First-principles data

TiSb2 in Pnma was studied in r²SCAN, where its mean interband ε2 from 800 to 2500 nm equals 30.
Pd8GaTe2 in C2/m was studied in r²SCAN, where its mean interband ε2 from 800 to 2500 nm equals 38.
Within r²SCAN, C1 Hf3 Sb1 in No. 63 is found to have a mean interband ε2 from 800 to 2500 nm of 27.
Au3 Cu1 Sc2 in No. 99 was studied in r²SCAN, where its mean interband ε2 from 800 to 2500 nm equals 11.
Within r²SCAN, Pb3 Zr5 in No. 193 is found to have a mean interband ε2 from 800 to 2500 nm of 26.
Within r²SCAN, Ge1 Hf2 Sb3 in No. 115 is found to have a mean interband ε2 from 800 to 2500 nm of 22.
In2 Si2 Ti5 in No. 64 was studied in r²SCAN, where its mean interband ε2 from 800 to 2500 nm equals 35.
B3 Rh1 Ta1 in No. 63 was studied in r²SCAN, where its mean interband ε2 from 800 to 2500 nm equals 36.
Ir2TiGe in I4/mmm was studied in r²SCAN, where its mean interband ε2 from 800 to 2500 nm equals 30.
Na1 Te2 V1 in No. 12 was studied in r2SCAN+rVV10, where its mean interband ε2 from 800 to 2500 nm equals 6.6.
Within r²SCAN, Al1 C2 Hf4 In1 in No. 187 is found to have a mean interband ε2 from 800 to 2500 nm of 19.
Within r²SCAN, HfRh4Al3 in R-3m is found to have a mean interband ε2 from 800 to 2500 nm of 21.
Rh6 Si1 Zn5 in No. 71 was studied in r²SCAN, where its mean interband ε2 from 800 to 2500 nm equals 17.
Within r²SCAN, Cu2 Pa1 Sn1 in No. 194 is found to have a mean interband ε2 from 800 to 2500 nm of 35.
Nb4 Ru5 Zr1 in No. 123 was studied in r²SCAN, where its mean interband ε2 from 800 to 2500 nm equals 37.
Within r²SCAN, Au1 Fe1 V1 in No. 107 is found to have a mean interband ε2 from 800 to 2500 nm of 29.
Ag1 Sr2 Te3 in No. 63 was studied in r2SCAN+rVV10, where its mean interband ε2 from 800 to 2500 nm equals 9.2.
Within r²SCAN, Hf3Ga3Al2 in Cmcm is found to have a mean interband ε2 from 800 to 2500 nm of 38.
Co2 Ga3 Rh1 in No. 123 was studied in r²SCAN, where its mean interband ε2 from 800 to 2500 nm equals 27.
Au3 Pd3 Zr1 in No. 176 was studied in r²SCAN, where its mean interband ε2 from 800 to 2500 nm equals 48.
Within r2SCAN+rVV10, As2 Ba2 Ni1 in No. 12 is found to have a mean interband ε2 from 800 to 2500 nm of 9.5.
SrAu6Sn2 in P4/mmm was studied in r²SCAN, where its mean interband ε2 from 800 to 2500 nm equals 36.
Within r²SCAN, Co1 Ga1 Sr1 Zn2 in No. 123 is found to have a mean interband ε2 from 800 to 2500 nm of 10.
Ag1 La2 Si3 Zn4 in No. 115 was studied in r²SCAN, where its mean interband ε2 from 800 to 2500 nm equals 32.